Simulation summary

At the r2SCAN shifted to the HSE06 gap level, CsHSO4 in P21/c shows a static refractive index n(0) of 1.54, a high-frequency dielectric constant ε$_∞$ of 2.37, a n(589 nm) of 1.55, a long-wavelength Δn of 0.043, a double refraction for 589 nm light of 0.044 and a ν$_d$ of 82.

According to r2SCAN meta-GGA, Y2Ag5Al5 in Pmmm has a bulk modulus of 99 GPa.

At the r2SCAN+rVV10 level, Na2CeSbTe4 in P2/m shows an energy above the ground-state hull of 14 meV per atom, a cohesive energy (E$_{coh}$) of 3.46 eV atom⁻¹ and a theoretical density of 5.25 g/cm³.

According to r2SCAN meta-GGA, CoBr$_3$ in C2/m has an avg. spin mag. moment per Co (own + induced) of 2.01 μ_B.